the reaction Ti(CH3)Cl3* → TiCl3* + CH3* on Si-terminated C54-TiSi2(111) precovered with 5.9 I per nm² (1.36 nm² surface supercell) was studied in harmonic transition-state theory on RPBE//rev-vdW-DF2 (remark: the layer has a lower arrangement that the search missed; any barrier to entering the layer is left out; only an estimate, as no saddle converged; may be too fast, as any rise to the separated fragments isn't counted), where its log10 of the reactive sticking coefficient at 300 °C, neglecting site blocking by the layer equals -16.9.